Simulation summary

formula & case & method & remark & bond-averaged ICOHP for intact back bonds from surface Al with 2 added N to neighboring Ru, after modification [eV] \\
\hline
RuAl(110) slab, initially bare, with N surface coverage of 8.0 atoms per square nanometre & 1.00 nm² cell & r2SCAN+rVV10 & a rebuilt layer, which a real surface needn't reach; from a provisional projection; r2SCAN+rVV10's magnetism here may be an artefact & -1.58 \\